Calculated properties

We ran r2SCAN+rVV10 on a surface Si atom (bonded to 3 O, and to O of the adsorbate; 1.6 Å below the adsorbate-free surface's top heavy atom) beside reacted Hf(OiPr)4 (split into C9H21HfO3 (on O) and C3H7O (on Si)) on amorphous SiO2 with 4.1 OH per nm² (coverage 0.34 per nm²) (remark: one small patch, and a learned potential made the glass; the surface is metastable, as it has a lower form; other products may be lower) and found that its shortest Si-O bond distance is 1.61 Å, its length of the longest silicon–oxygen bond is 1.63 Å and its Si–O bond length to the adsorbate is 1.64 Å.

When a Si atom (bonded to 4 O) of intact adsorbed Si(OEt)4 on clean (110) surface of GaAs (adsorbed at a surface density of 0.74 × 10¹⁴ per cm²) is calculated with r2SCAN+rVV10, the shortest Si-O bond distance is 1.61 Å, the length of the longest silicon–oxygen bond is 1.66 Å and the vertical distance above the highest heavy atom of the adsorbate-free surface is 2.3 Å.